* clean Ru(10-10) + 2.2 O/nm², recoil ejection of O from the surface, kick along the outward normal to the O atom, which has 3 O-Ru bonds to the surface and is outermost, 0.92 nm² cell at 0 K: r2SCAN mean length of its O-Ru bonds to the surface (before the kick) 2.02 Å, Bader charge of the kicked O (before the kick) -0.83 e, mean Bader charge of the Ru bonded to it (before the kick) 0.23 e